Computed values

Calculations on the reaction O-H* + SiH2(NEt2)2 → O-SiH(NEt2)2* + H2 (first ligand exchange) on a-SiO2 (4.1 OH/nm²) (1.45 nm² cell) with r2SCAN+rVV10 (remark: one patch of a glass that a learned potential made) yield a change in zero-point energy from the adsorbed initial state to the transition state of -0.10 eV, a zero-point correction to ETS − E(separated reactants) of -0.08 eV, a zero-point energy correction to the adsorption energy before reaction of 0.02 eV and a ZPE contribution to ΔE_rxn (separated products relative to separated reactants) of -0.20 eV.